Compound  Space group  Case  Theory  Remark  Result
AlCrF₆(112̄0) slab  R3̄, no. 148  film 5.0 angstroms in thickness  r2SCAN+rVV10  doubtful: it includes the strain energy of another functional's geometry  surface energy γ 1.14 J/m²
D019 Fe₃Ge(101̄1) slab  P6₃/mmc, no. 194  film 9.0 angstroms in thickness  WC  -  net magnetization 1.56 μ_B/atom
ZnSiO₃ ilmenite  -  Ge_{Si} center, x_Ge = 25%  hybrid DFT (HSE06)  -  calculated width of the largest electronic gap close to EF 5.533 eV; calculated ε(lowest unoccupied) − ε(highest occupied) 5.533 eV
Ag₂Pd  Pnma, no. 62  neutral v_{Ag} center (site 2 of 2), supercell of 36 atoms  DFT (r2SCAN)  -  average nearest-neighbor outward relaxation at the defect site -0.069 angstrom; displacement d_max of the most displaced host atom 0.262 angstrom